Simulation summary

r²SCAN+SOC gives a W dopant on a Ta site (site 1 of 2) in Ta2MoAlN2 (space group P21/m) (1 of 8 replaced) (remark: doubtful: it includes the strain energy of another functional's geometry) an energy of substitution of 2.1 eV.
PBEsol+DMFT predicts that a neutral Rb interstitial in RbCrSe2 (space group R-3m) (28-atom cell) has a long-time d-shell moment in the paramagnet (maximum over sites) of 3.471 μB and a maximum short-time (τ = 0) d-shell moment of 3.641 μB.
HSE06 gives Ca3S5O (space group Imm2) a density of 2.417 g/cm^3, a ⟨d_NN⟩ of 2.121 angstrom, a unit-cell edge length a of 5.524 angstrom, a length of lattice vector b of 14.35 angstrom, a lattice constant c of 5.139 angstrom and an average distance between each O atom and its closest neighbour of 1.698 angstrom.
r²SCAN+rVV10 predicts that WMo2STe4Se (space group Cm) has a density of 7.625 g/cm^3, a ⟨d_NN⟩ of 2.575 angstrom, a unit-cell edge length a of 17.79 angstrom, a length of lattice vector b of 3.440 angstrom, a lattice constant c of 7.350 angstrom and an angle β between the conventional lattice vectors a and c of 105.1 deg.
HSE06 predicts that the (10-11) surface of Co2AgSn4 (space group R-3m) (3.6 Å film) has a work function of 4.2 eV.
rev-vdW-DF2 predicts that a two-dimensional structure of NbSnS2Se2 (space group C2/m) (2-layer slab) has an electronic density of states near the Fermi level (within about 0.2 eV) of 0.434 states/eV per atom.
r2SCAN gives a Pb dopant on a Ga site in RhPtGa4 (space group P4/mmm) (1 of 16 replaced) an electronic density of states near the Fermi level (within about 0.4 eV) of 0.431 states/eV per atom.
HSE06 gives a K2NaNbO4(100) slab (space group I-4) (8.6 Å thick) a computed VBM–CBM gap of 4.5 eV.
r²SCAN+SOC predicts that the (101) surface of NbW3Mo2 (space group P4/mmm) (12.0 Å film) has a work function of 4.0 eV.
PBEsol gives a LaSeCl(100) slab (space group Pnma) (15.0 Å thick) an E_vac − E_VBM of 5.7 eV.
PBEsol+DMFT predicts that a neutral Mn vacancy defect in TaMnIr2 (space group P4/mmm) (calculated in a cell of 32 atoms) has a long-time d-shell moment in the paramagnet (maximum over sites) of 2.662 μB and a maximum short-time (τ = 0) d-shell moment of 3.049 μB.
TM predicts that a Cd dopant on a Hg site in Mg2HgSe3 (space group Cc) (1 of 6 replaced) has a computed largest energy gap near the Fermi level of 1.564 eV and a computed ε(lowest unoccupied) − ε(highest occupied) of 1.564 eV.
HSE06 gives MgHg3Se2Te2 (space group Pmm2) a computed largest energy gap near the Fermi level of 0.416 eV and a computed ε(lowest unoccupied) − ε(highest occupied) of 0.416 eV.
r2SCAN predicts that Hf10In3Sb3 (space group P-62m) has a unit-cell edge length a of 8.398 angstrom and a lattice constant c of 5.698 angstrom.
r2SCAN predicts that a two-dimensional structure of NbTe2 (space group P63/mmc) (1 monolayer) has an electronic density of states near the Fermi level (within about 0.2 eV) of 0.738 states/eV per atom.
r2SCAN gives W4MoS7Se3 (space group Cm) a computed largest energy gap near the Fermi level of 1.162 eV and a computed ε(lowest unoccupied) − ε(highest occupied) of 1.162 eV.
HSE06 gives a CdCN2(11-20) slab (space group R-3m) (8.8 Å thick) a computed VBM–CBM gap of 3.3 eV.
Stillinger-Weber (force field) gives CdHg4Te5 (space group Imm2) a mean atomic volume of 34 Å³/atom.
r²SCAN+rVV10 predicts that Zr4NiPtGe2Si2 (space group Cm) has a mean atomic volume of 17 Å³/atom.
HSE06 gives a Nb dopant on a Co site in delafossite PdCoO2 (space group R-3m) (1 of 7 replaced) an energy of substitution of -1.5 eV.
LDA predicts that the (010) surface of Al3As2Sb (space group Pmn21) (12.4 Å film) has an E_vac − E_VBM of 5.2 eV.
LDA predicts that a neutral Sn vacancy defect in MgIn2SnO6 (space group R3) (calculated in a cell of 40 atoms) has a net magnetic moment of the simulation cell (spin only) of 4 μB and a largest local spin magnetic moment μ_spin of 0.576 μB.
r²SCAN+D3(BJ)-ATM predicts that TaTi2Sn2Se10 (space group C2/m) has a mean atomic volume of 24 Å³/atom.
SG4 gives a ZrHgS2(11-20) slab (space group R-3m) (5.4 Å thick) an electron affinity (EA) of 4.5 eV.
LDA gives a ScNbGe(001) slab (space group P4/nmm) (7.4 Å thick) a work function of 2.9 eV.
r2SCAN gives a neutral Ir vacancy in Y2IrNi (space group Fm-3m) (32-atom cell) an electronic density of states near the Fermi level (within about 0.4 eV) of 0.539 states/eV per atom.
TPSSh gives CsVSe3 (space group C2221) (remark: doubtful) a computed largest energy gap near the Fermi level of 0.248 eV and a computed ε(lowest unoccupied) − ε(highest occupied) of 0.248 eV.
PBEsol predicts that a La2NBi(100) slab (space group P4/nmm) (9.5 Å thick) has an E_vac − E_VBM of 3.0 eV.
revTPSS predicts that CoSbS (space group P21/c) (remark: doubtful: it includes the strain energy of another functional's geometry) has an enthalpy of formation of -0.4 eV/atom.
r2SCAN predicts that RuCo2Ni2Al5 (space group P4mm) has a magnetic moment per atom of 0.1 Bohr magnetons per atom.
HSE06 predicts that Sc4Zn3Al (space group R-3m) has an electronic density of states near the Fermi level (within about 0.4 eV) of 0.501 states/eV per atom.
HSE03+SOC predicts that a hcp Sn(0001) slab (10.6 Å thick) has a work function of 4.2 eV. When Sn (β (white), I41/amd) is measured, the work function is 4.42 eV (photoelectric).